Fe-substituted 2H-WS2 (P63/mmc, 4.17% of W replaced, N_Fe = 7.7×10²⁰ cm⁻³), bulk layered crystal, periodic array of neutral dopants, at the pristine r2SCAN+rVV10 lattice, dopant on a -6m2 site, spin-orbit coupling not included / TASK on r²SCAN+rVV10 geometries (remark: not checked against measurements; another form is close in energy, and other methods may prefer it; the valence band edge is ill-defined) / theoretical mean energy of the lowest majority-spin impurity band in the gap (above the valence band edge) 0.34 eV / theoretical bottom of the lowest majority-spin impurity band in the gap (above the valence band edge) 0.27 eV / theoretical top of the lowest majority-spin impurity band in the gap (above the valence band edge) 0.43 eV / filling of the lowest majority-spin impurity band in the gap 0.0 % / share on Fe of the lowest majority-spin impurity band in the gap 6 % / share on Fe's neighbors of the lowest majority-spin impurity band in the gap 14 %
3C-SiC (space group F-43m) doped with 3.0×10²¹ cm⁻³ O occupying 6.25% of the Si sites, periodic doping, neutral dopants in a C2v configuration, cell held at the pristine r2SCAN size and shape, no spin-orbit interaction / TASK on r²SCAN geometries (remark: not checked against measurements) / theoretical mean energy of the lowest majority-spin impurity band in the gap (above the valence band edge) 0.11 eV / theoretical bottom of the lowest majority-spin impurity band in the gap (above the valence band edge) -0.14 eV / theoretical top of the lowest majority-spin impurity band in the gap (above the valence band edge) 0.32 eV / filling of the lowest majority-spin impurity band in the gap 100 % / share on O of the lowest majority-spin impurity band in the gap 15 % / share on O's neighbors of the lowest majority-spin impurity band in the gap 42 %